DFT results

bare W(100), one impact of a neutral 15 eV He atom, incident along the normal, on a line that passes 1.87 Å from W at the top and 0.60 Å from W 1.5 Å below the top, slab at 0 K; r²SCAN molecular dynamics (remark: one trajectory, not a mean); He projectile depth at deepest penetration (from the topmost host atom, positive downward): 0.63 Å; closest approach d<sub>min</sub> of the incident particle to any W atom: 1.21 Å; max. recoil KE of any W slab atom: 0.64 eV